Simulation summary

crystal; space group; system; theory; result
tetragonal RuTiSr2O6; I4/m; at 10 GPa; DFT (PBEsol); lowest optical phonon at the zone centre (negative if imaginary) 42.20 cm⁻¹
hexagonal chromium diphosphide; P6_3/mmc; -; SOGGA11; lowest optical phonon at the zone centre (negative if imaginary) 108.0 cm⁻¹
Al2PSb; R3m; at 2 GPa; DFT (r2SCAN); "lowest optical phonon at the zone centre (negative if imaginary) 76.78 cm⁻¹; mean lattice thermal conductivity at 300 K 41.59 W/(m K); lattice thermal conductivity across the c axis at 300 K 45.85 W/(m K); lattice thermal conductivity along the c axis at 300 K 33.08 W/(m K); mean lattice thermal conductivity at 300 K with a single isotope of each element 42.67 W/(m K)"
monoclinic ordered In0.75Ga0.25P0.5Sb0.5; C2/m; in the unit cell of In3GaAs2Sb2; DFT (PBEsol); lowest optical phonon at the zone centre (negative if imaginary) -44.47 cm⁻¹
monoclinic ordered InTe0.25Se0.5S0.25; Pm; -; rVV10; lowest optical phonon at the zone centre (negative if imaginary) 36.12 cm⁻¹
BePb2SnTe4; P2/m; -; PET-MAD-S 1.6 (machine-learned potential); lowest optical phonon at the zone centre (negative if imaginary) -187.9 cm⁻¹
orthorhombic SnPdY2; Amm2; -; DFT (PBEsol); "lowest optical phonon at the zone centre (negative if imaginary) 77.69 cm⁻¹; electron-phonon coupling constant λ 0.353; electrons' mean free path at 300 K 3.968 nm"
trigonal CdKSbCl6; P312; -3% (0001) biaxial strain; SevenNet-0+D3(BJ) (machine-learned potential); lowest optical phonon at the zone centre (negative if imaginary) 22.78 cm⁻¹